Ga5Co2V in P4_2/m / r²SCAN / V/N: 15.1 Å^3/atom
Pb3O4 in Pnnm / HSE / calculated VBM–CBM gap: 2.45 eV; vs observed: Pb3O4 (red lead, P42/mbc): band gap 2.14 eV